compound; symmetry; case; theory; remark; result
reaction Ni(Me-amd)* + H* → Ni* + HMe-amd* on Ni(111); -; HMe-amd: N,N'-dimethylacetamidine, Me-amd: N,N'-dimethylacetamidinate; optB88-vdW//rev-vdW-DF2; this method puts whole depositions too far uphill; surface reaction energy ΔE, each adsorbate in its own cell 0.50 eV
neutral C atom interacting with a neutral Nb atom in vacuum; -; lowest-lying state found, unrestricted orbitals; scalar-relativistic r²SCAN; -; ⟨S²⟩ at 1.5 Å 1.00
clean 2×1-reconstructed Si(001) surface; -; "band of the wag of SiH2 bonded to C and Si (mixed with the C-Si stretch of SiH2 bonded to C and Si; one mode per cell) at the reacting site after the step Si2H6(g) → Si2H5* + H* (at the two atoms of one dimer (bare Si and bare C)), simulation cell of 2.4 nm²"; r²SCAN+rVV10; the product may have lower forms; harmonic wavenumber 744 cm-1
m-hafnium(IV) oxide; -; titanium replacing hafnium (Ti_Hf), charge +1, spin 1/2, about C1 symmetry, nucleus: O with 3 Hf at 2.03 to 2.18 Å, 2.76 Å from the atom with the most spin; HSE06; -; "smallest-magnitude principal value of the ¹⁷O hyperfine tensor -0.11 MHz; oxygen-17 hyperfine interaction tensor eigenvalue with the middle absolute value -0.52 MHz; principal component of A(¹⁷O) with the largest absolute value -21.1 MHz; core-polarisation term of the isotropic ¹⁷O HFCC 5.76 MHz"
gaseous Ge(vinyl); -; name: vinylgermanium; CCSD(T)//ωB97X-D3(BJ); not checked against measurements; "vertical ionization energy 7.01 eV; first adiabatic ionization energy 6.86 eV; EA_v 0.93 eV; adiabatic electron affinity (EA_a) 1.08 eV; vertical photodetachment energy of the anion 1.07 eV"
the gas-phase dissociative ionization e⁻ + GeHMe2 → GeMe2⁺ + H + 2 e⁻; -; -; ωB97M-V//ωB97X-D3(BJ); not checked against measurements; 0 K thermochemical limit for the reaction 10.06 eV
bare (111) face of copper; -; "reaction [C5H4N]* + Ru(dmbd)(CO)3 → [C5H4N]Ru(dmbd)(CO)2* + CO (Ru(dmbd)(CO)3 = tricarbonyl(2,3-dimethylbutadiene)ruthenium) at a full inhibitor layer of pyridine (bound by pyridine → C5H4N* + ½ H2; 4.7 per nm²), less one molecule per cell,, supercell area of 1.48 nm²"; r²SCAN+rVV10; "not checked against measurements; from a constrained structure, not a true saddle"; "energy of the transition state with respect to the separated reactants 3.03 eV; activation energy from the adsorbed state 3.95 eV"
disordered RuO2 layer on Ru(0001), with 3.8 OH per nm² (a model of ruthenium's native oxide); -; reaction WF6 → WF5* + F* (with further changes of bonds), 1.57 nm² cell, gas at 10 Pa; transition-state theory on optB88-vdW//r²SCAN+rVV10; "r2SCAN+rVV10 missed its lab check on sticking probabilities; its electronic state is in doubt; one patch of a glass that a learned potential made; other bonds change too"; base-10 logarithm of the reverse rate coefficient in s⁻¹ at 250 °C 2.4
GaAl7N8; Cm, no. 8; hafnium replacing aluminum (Hf_Al), ordered alloy, 4b site with 4 N nearest neighbors at an average distance of 1.89 Å, chemical potentials set to those of the pure elements; rev-vdW-DF2 with HSE06 band edges; not checked against measurements; "defect formation energy with EF halfway between the VBM and CBM 0.74 eV; preferred defect charge q with the electron chemical potential at mid-gap 1 e"
clean (10-10) face of GaN; -; neutral S atom on N's site, surface supercell of 1.32 nm²; HSE06-D3(BJ)//r²SCAN+rVV10; "r2SCAN+rVV10 missed its lab check; the reference has a trapped carrier, so it depends on that one's depth"; "surface segregation energy from the 6th atomic layer, negative if favorable -2.76 eV; 6th-to-2nd-layer segregation energy, negative when segregation is favoured -0.83 eV; total-energy difference E_3rd layer − E_6th layer -0.76 eV; ΔE(6→4), negative when favorable -0.25 eV"
gas-phase dissociative electron attachment e⁻ + SnH2(NCMe) → SnH2⁻ + MeCN; -; NCMe: acetonitrile; PBE0-D3(BJ)//ωB97X-D3(BJ); not checked against measurements; 0 K thermochemical limit for the reaction -0.60 eV
neutral Te atom interacting with a neutral Ir atom in vacuum; -; lowest state found, head-on (180° c.m. scattering), c.m. energies; scalar-relativistic Hartree-Fock; "not checked against measurements; lacks spin-orbit coupling, which matters here"; "minimum internuclear distance at a collision energy of 1 eV 2.062 Å; minimum internuclear distance at a collision energy of 3 eV 1.964 Å; minimum internuclear distance at a collision energy of 10 eV 1.773 Å; minimum internuclear distance at a collision energy of 30 eV 1.551 Å; minimum internuclear distance at a collision energy of 100 eV 1.275 Å"
(101) surface of α-cristobalite SiO2 with 4.9 Q³ silanols/nm²; -; band of the umbrella of CH3 bonded to N (4 modes per cell) at the reacting site before the step O-Hf(C5H5)(NMe2)2* → O-HfH(C5H5)(NMe2)* + MeN=CH2 (earlier: HfCp(NMe2)3 binds at O-H and loses NMe2 as HNMe2), simulation cell of 1.6 nm²; r²SCAN+rVV10; not checked against measurements; out-of-plane IR intensity per cell 0.3 km/mol
non-crystalline TiO2 with 4.1 surface OH groups per square nanometer; -; "reaction MoCl5 → MoCl4* + Cl* at a full inhibitor layer of (dimethylamino)trimethylsilane (bound by SiMe3(NMe2) + H* → SiC3H9* + C2H7N; 3.4 per nm²), less one molecule per cell,, supercell area of 1.46 nm²"; rev-vdW-DF2//r²SCAN+rVV10; "not checked against measurements; from a constrained structure, not a true saddle; one patch of a glass that a learned potential made"; "energy of the transition state with respect to the separated reactants -0.56 eV; activation energy from the adsorbed state 0.18 eV; increase in TS energy caused by the inhibitor, relative to the uninhibited surface, each at its best site 0.54 eV"
polar orthorhombic Pca2₁ HfO2 with Y on an Hf site paired with a vacant O site at the 180° domain wall on (100); -; tetragonal mode preserved across the wall, polar layers in registry, q = +1, defect pair at (0, 0, 0) and (0.25, -0.25, 0.25) in the nonpolar parent cell, 3-fold coordinated O site, one pair per 51 Å² of wall; PBEsol on r²SCAN+rVV10 geometries; "not checked against measurements; the defect changes its form as the wall passes; a layer can be half reversed, so the wall's places are only nominal; the wall slides freely from some places; the fixed cell favours places midway through a step; the wall is held partway through a step, so it depends on the defects' spacing; uncorrected for its images' field, which can attract the wall"; E_bind (defect–wall, positive when attractive) 0.437 eV
one fluorine atom introduced into the amorphous Ta36Si14N50 structure; -; mean of the supercells, without zero-point correction; PBEsol on rescaled r²SCAN geometries; "not checked against measurements; a cell of the glass isn't fully settled; a learned potential made the glass"; ΔE_sol per atom from F2(g) at the lowest-energy site -3.75 eV
a Si dangling bond (backed by three Si) with added F near the interface of HfO2 on Si(001); -; 0.6 Å into the Si from interface 1, the upper (001) face of Si against HfO2; HSE06; "one site in one model; a nearby site is lower; a lower state of another sort isn't counted; the site was built around H, so may be tight; a lower structure may be missing; not checked against measurements"; binding energy referenced to a single F atom in vacuum (p-type limit with EF at the Si VBM, positive for exothermic binding) 5.28 eV
δ′-niobium(III) nitride; -; DFT-r2SCAN optimised crystal structure; r²SCAN with spin–orbit coupling + Boltzmann transport with a constant mean free path; not checked against measurements; "transverse orbital magnetoresistance ratio averaged over three axes for field times mean free path of 100 T nm 0.31 %; transverse orbital magnetoresistance ratio averaged over three axes for field times mean free path of 1000 T nm 21 %; longitudinal Lorentz-force magnetoresistance Δρ/ρ0 (three-axis mean, B × mean free path = 100 T nm) 0.017 %; longitudinal Lorentz-force magnetoresistance Δρ/ρ0 (three-axis mean, B × mean free path = 1000 T nm) 0.71 %"
adsorbed BBB on Rh(211); -; -; RPBE//rev-vdW-DF2; "the same calculation in rev-vdW-DF2 missed its lab check; the surface itself rearranges; some starts fell apart, so it may be short-lived"; E_form using BH3 gas and H2 gas as references -4.41 eV
gas-phase reaction [YBr3]2 → 2 YBr3; -; -; a collision-limit estimate on PBE0-D3(BJ); not checked against measurements; "maximum possible log10 k∞ at 200 °C, k∞ in s⁻¹ -3.4; maximum possible log10 k∞ at 300 °C, k∞ in s⁻¹ 0.5; maximum possible log10 k∞ at 400 °C, k∞ in s⁻¹ 3.3"
vanadium on Mo's site beside a vacancy of Se in free-standing monolayer 2H-MoSe2; -; -; r²SCAN+rVV10; not checked against measurements; formation energy when neutral (from bcc V, bcc Mo and solid Se) 2.79 eV
4H-carborundum; -; rhodium replacing silicon (Rh_Si), hexagonal Si site, spin moment 0 μB in charge state +1 and 1 μB in charge state 0; r²SCAN + one-dimensional multiphonon theory with HSE06 coupling; "other routes probably dominate; such values missed their lab check badly, and real capture can be far faster"; direct nonradiative multiphonon hole capture cross section at room temperature, initial charge state 0 2.4e-22 cm²
the gas-phase silylation Pt(CH2CHCH2)2 + Si2H6 → Pt(CH2CHCH2)(SiH3) + SiH3CH2CHCH2; -; -; PW6B95-D3(BJ)//ωB97X-D3(BJ); not checked against measurements; relative enthalpy ΔH of the singlet TS in step 1 of 2 at 298 K (separated reactants as zero) 37.4 kJ/mol
regular zinc-oxygen bond near the interface of amorphous HfO2 on amorphous InGa3Zn2O8; -; 0.3 Å into the amorphous HfO2 from interface 1, total charge 0, reaction: Zn-O + H2 → Zn-H + H-O; RPBE; "one path at one site in one model; the bonds that change differ from those named; not checked against measurements"; "energy of the reaction-path starting point relative to the neutral site and H2 at infinite separation 1.08 eV; saddle-point energy relative to the neutral site and H2 at infinite separation 1.13 eV"
F-43m GaAs with [Cd_Ga] = 1.4×10²¹ cm⁻³ (6.25% of Ga sites); -; periodic dopants in the neutral charge state, lattice vectors of the r2SCAN-relaxed undoped host, spin-orbit effects omitted; HSE06 on r²SCAN geometries; not checked against measurements; "free holes per dopant 1; calculated bandgap of the undoped material 1.300 eV"
doubly H-occupied O vacancy in amorphous indium gallium oxide (In/Ga = 1/1); -; -; HSE06; "a learned potential made the glass; not checked against measurements"; "site-to-site spread (one standard deviation) of the lowest elementary-hop barrier from two metal-coordinated H to one metal-coordinated H plus a hydroxyl in the 0 charge state 0.14 eV; σ(Ea,min) over sites for a single metal-to-metal H hop, q = 0 0.58 eV"
complex of one oxygen vacancy and 2 fluorine atoms near the a-HfO2/a-InGaZnO4 interface; -; at a depth of 2.4 Å in amorphous InGaZnO4 from interface 1; HSE06; "one site in one model; shallow levels aren't counted; includes a wider rearrangement of the stack"; only stable charge state within the gap of amorphous InGaZnO4 0.00 e
LiRuGa2; Fm-3m, no. 225; single-crystalline, specularity parameter p = 0, average over crystal orientations; PBEsol + a Boltzmann size-effect model; "not checked against measurements; its bulk resistivity comes from a calculation that missed its lab check"; "ρ(295 K) of a square wire, w = h = 5 nm 35.2 uOhm cm; ρ(295 K) of a square wire, w = h = 10 nm 26.6 uOhm cm; ρ(295 K) of a square wire, w = h = 20 nm 22.4 uOhm cm; ρ(295 K) of a square wire, w = h = 50 nm 20.0 uOhm cm"
AlMe3 adsorbed on amorphous Si3N4 with 4.3 F and 4.3 NH per nm²; -; associative (non-dissociative) adsorption at 0.86 nm⁻²; HSE06-D3//r²SCAN+rVV10; "not checked against measurements; one small patch, and a learned potential made the glass; the surface is metastable, as it has a lower form"; adsorption energy relative to ½ Al2Me6 -0.65 eV
amorphous multicomponent oxide with In, Ga and Zn cations in a mole ratio of 3:1:1; -; "metal with a share of the trapped electrons at an O vacancy holding one H (charge -1; with two electrons trapped on metals)"; HSE06 on r²SCAN geometries; "such values missed their lab check; a learned potential made the glass; most sites may ionize in a larger cell; some sites include a lasting rearrangement of the glass; most sites are probably less stable than at charge +1"; "mean abs(C_Q) of ⁷¹Ga for 5 sites with Ga as that atom 23.3 MHz; lowest gallium-71 quadrupolar coupling magnitude C_Q across 5 sites where the atom is gallium 16.9 MHz; ⁷¹Ga QCC magnitude (C_Q), max. of 5 sites where the metal is Ga 36.6 MHz; 1σ spread in the absolute ⁷¹Ga quadrupole coupling constant C_Q across 5 sites where the atom is Ga 7.9 MHz"
Si(001)–SiO2 interface model 4; -; mean line of the regular O atoms inside the amorphous SiO2 in a stack; r²SCAN ΔSCF on HSE06 geometries; one small model of the interface; depth of the O 1s core level below the Si valence band maximum, calibrated using one measured XPS peak 532.61 eV
Ru deposition on an Ru(10-15) substrate by thermal ALD with sequential exposures to Ru(2,3-dimethyl-1,3-butadiene)(CO)3 and HCOOH; -; doses: 10 Pa for 2 s then 100 Pa for 10 s, with 5 s purges, dmbd: 2,3-dimethylbutadiene; a mean-field microkinetic model on rev-vdW-DF2 (worse than guessing on published processes); "this model missed its lab check; every site acts as a step edge in the model; the model has no sink for the precursor's carbon, so any that stays limits growth; self-limited growth; the cycles swing, perhaps falsely, and their mean is taken"; net growth per cycle (GPC) of Ru at 300 °C 1.9 atoms/nm²